Task: estimate the r²SCAN+rVV10 result for ZrCl4 adsorbed on hydroxylated tetragonal SrTiO3(001), SrO-ended, with 3.3 OH that bridge two Sr and 3.3 lattice OH per nm² (coverage 0.83 per nm², intact) (remark: the real surface's reconstruction is left out; the surface is metastable, as it has a lower form; a bond of the surface opens).
Answer: minimum Cl-Sr distance between adsorbate Cl and surface Sr 2.91 Å, minimum Zr-O distance between adsorbate Zr and surface O 2.03 Å and largest change in d(Zr–Cl) from the free to the adsorbed molecule 0.196 Å